DFT results

## Nb3NiMo4 in P4/mmm
PBEsol results
N(E) within ~0.2 eV of EF: 0.782 states/eV per atom
G_Hill: 84.45 GPa
VRH Young's modulus: 226.2 GPa
second-order elastic constant C11: 376.3 GPa
second-order elastic constant C12: 162.9 GPa
second-order elastic constant C13: 162.5 GPa

## rhombohedral ordered In₀.₈Al₀.₂P₀.₂Sb₀.₈ in R3m, No. 160
r²SCAN results
N(E) within ~0.2 eV of EF: 0.037 states/eV per atom
G_Hill: 23.78 GPa
VRH Young's modulus: 61.32 GPa
second-order elastic constant C11: 81.15 GPa
second-order elastic constant C12: 33.00 GPa
second-order elastic constant C13: 27.90 GPa

## NbVRuC in P-6m2
PBEsol results
N(E) within ~0.2 eV of EF: 0.711 states/eV per atom
G_Hill: 80.24 GPa
VRH Young's modulus: 218.5 GPa
second-order elastic constant C11: 400.2 GPa
second-order elastic constant C12: 203.2 GPa
second-order elastic constant C13: 169.4 GPa

## BaAuIn2Si in I4mm
PBEsol results
N(E) within ~0.2 eV of EF: 0.349 states/eV per atom
G_Hill: 29.30 GPa
VRH Young's modulus: 75.97 GPa
second-order elastic constant C11: 82.35 GPa
second-order elastic constant C12: 49.34 GPa
second-order elastic constant C13: 48.95 GPa

## tetragonal WZnAl₂ in I-4m2, No. 119
MS2 results
N(E) within ~0.2 eV of EF: 0.137 states/eV per atom

## tetragonal PtNiCu₆ in P4/mmm, No. 123
HSE06 results
N(E) within ~0.2 eV of EF: 0.304 states/eV per atom

## tetragonal NbCo₂Cu in P4/mmm, No. 123
LDA (VWN) results
N(E) within ~0.2 eV of EF: 0.211 states/eV per atom
Fermi velocity averaged over the Fermi surface: 4.052 10⁵ m/s

## cubic HfWGa₄ in F-43m, No. 216
HSE03 results
N(E) within ~0.2 eV of EF: 0.668 states/eV per atom

## HfPd2Cu in P4/mmm
PBEsol results
N(E) within ~0.2 eV of EF: 0.898 states/eV per atom
Fermi velocity averaged over the Fermi surface: 2.618 10⁵ m/s

## orthorhombic ordered PtCd₀.₅Zn₀.₅ in Pmmm, No. 47, at the lattice parameters of Pt₂AgZn
LDA results
N(E) within ~0.2 eV of EF: 0.242 states/eV per atom
Fermi velocity averaged over the Fermi surface: 10.10 10⁵ m/s

## tetragonal ordered Nb₀.₈₇₅Ta₀.₁₂₅ in I4/mmm, No. 139
LDA results
N(E) within ~0.2 eV of EF: 1.489 states/eV per atom

## hexagonal VAuGa in P-62m, No. 189, at the lattice parameters of VIrGa
optB86b-vdW+SOC results
N(E) within ~0.2 eV of EF: 0.966 states/eV per atom
maximum atom-resolved spin moment: 1.010 Bohr magnetons
maximum on-site orbital magnetic moment (absolute value): 0.025 Bohr magnetons

## tetragonal CaZrIr in P4/nmm, No. 129
PBEsol results
N(E) within ~0.2 eV of EF: 1.086 states/eV per atom
G_Hill: 18.78 GPa
VRH Young's modulus: 52.00 GPa
second-order elastic constant C11: 131.2 GPa
second-order elastic constant C12: 61.54 GPa
second-order elastic constant C13: 55.78 GPa

## tetragonal CaPtN in P4/mmm, No. 123
r2SCAN+D3(BJ)-ATM+SOC results
N(E) within ~0.2 eV of EF: 0.328 states/eV per atom
Fermi velocity averaged over the Fermi surface: 7.589 10⁵ m/s
polarization-averaged intraband plasma energy: 5.628 eV
Drude ħω_p (ab-plane component): 1.535 eV
ħω_p,c: 9.502 eV
bulk resistivity × MFP, directional mean: 12.17 10⁻¹⁶ Ω m²

## hexagonal Nb₃Co₂In₃ in P-62m, No. 189
HSE06 results
N(E) within ~0.2 eV of EF: 0.316 states/eV per atom
spin polarization P close to the Fermi level: 27.26 %
maximum atom-resolved spin moment: 1.616 Bohr magnetons

## orthorhombic Ti₂BN in Cmcm, No. 63, +0.75% shear, axes [100] and [010]
HSE06 results
N(E) within ~0.2 eV of EF: 0.225 states/eV per atom
E_strain: 0.271 meV atom⁻¹
shear stress: 1.129 GPa

## cubic MgPtSi in F-43m, No. 216
MS1 results
N(E) within ~0.2 eV of EF: 0.434 states/eV per atom
Fermi velocity averaged over the Fermi surface: 9.043 10⁵ m/s

## tetragonal Ba₂IrO₄ in I4/mmm, No. 139, +2.4% shear, axes [100] and [001]
LAK results
N(E) within ~0.2 eV of EF: 0.506 states/eV per atom

## orthorhombic TiNbRu₃Ag in Amm2, No. 38
r²SCAN results
N(E) within ~0.2 eV of EF: 0.581 states/eV per atom

## tetragonal TaPd in P4/nmm, No. 129
HSE06 results
N(E) within ~0.2 eV of EF: 0.359 states/eV per atom
Fermi velocity averaged over the Fermi surface: 6.057 10⁵ m/s

## orthorhombic Nb₂WCN₂ in Amm2, No. 38, +4.5% shear, axes [010] and [001]
PBEsol results
N(E) within ~0.2 eV of EF: 0.175 states/eV per atom
E_strain: 13.33 meV atom⁻¹
shear stress: 9.153 GPa

## trigonal Zr₆Sn₂O in P-3m1, No. 164
LDA results
N(E) within ~0.2 eV of EF: 0.912 states/eV per atom

## tetragonal CaFe₂Al₃ in P4/mmm, No. 123, at the lattice parameters of CaRu₂Al₃
r²SCAN results
N(E) within ~0.2 eV of EF: 0.511 states/eV per atom
spin polarization P close to the Fermi level: -31.05 %
maximum atom-resolved spin moment: 2.418 Bohr magnetons

## tetragonal Ti₂InSi in P4/mmm, No. 123
WC results
N(E) within ~0.2 eV of EF: 0.578 states/eV per atom

## trigonal Ga₂AlBSb₄ in P3m1, No. 156, biaxially strained by -2% in the (0001) plane
OFR2 results
N(E) within ~0.2 eV of EF: 0.043 states/eV per atom
E_strain: 9.243 meV atom⁻¹
average in-plane normal stress (+ tensile, − compressive): -2.982 GPa

## rhombohedral InAl₄N₃As₂ in R3m, No. 160, at the lattice parameters of InGa₄N₃As₂
HSE12 results
N(E) within ~0.2 eV of EF: 0.054 states/eV per atom

## trigonal Hf₂ZrSeTe₅ in P3m1, No. 156, under an applied pressure of 2 GPa
r2SCAN+rVV10 results
N(E) within ~0.2 eV of EF: 0.210 states/eV per atom

## orthorhombic W₂RhNi in Pmm2, No. 25
HSE06 results
N(E) within ~0.2 eV of EF: 0.487 states/eV per atom
Fermi velocity averaged over the Fermi surface: 5.702 10⁵ m/s

## tetragonal MgAuZn₂ in P4/mmm, No. 123
HSE06 results
N(E) within ~0.2 eV of EF: 0.272 states/eV per atom
Fermi velocity averaged over the Fermi surface: 12.57 10⁵ m/s

## Sr2Au4ZnGaIn2 in C222
PBEsol+SOC results
N(E) within ~0.2 eV of EF: 0.472 states/eV per atom

## antiperovskite La₃InO in Pm-3m, No. 221, +2.25% [110] uniaxial strain
HSE06 results
N(E) within ~0.2 eV of EF: 0.486 states/eV per atom
E_strain: 3.646 meV atom⁻¹
uniaxial tensile stress (negative in compression): 2.062 GPa

## monoclinic AgAl₇ in P2/m, No. 10
optB88-vdW results
N(E) within ~0.2 eV of EF: 0.396 states/eV per atom